cubic CGd₃Sc [Pm-3m] | MACE-MPA-0 (machine-learned potential) | shear modulus (Hill average) 33.79 GPa | Young's modulus (Hill average) 84.50 GPa | elastic constant C11 97.34 GPa | elastic constant C12 36.00 GPa | elastic constant C44 36.04 GPa | Poisson's ratio (Hill average) 0.251
rhombohedral BaCO₃ [R32], constrained to the SrCO₃ lattice | WC | theoretical smallest direct gap 4.723 eV
monoclinic BiO₈SbV₂ [P2], (100)-plane biaxial strain: +4.5% | HISS+SOC | theoretical smallest direct gap 3.907 eV
orthorhombic Ag₄Au [Immm] | AM05 (remark: without LO-TO splitting) | highest zone-center phonon frequency 184 cm-1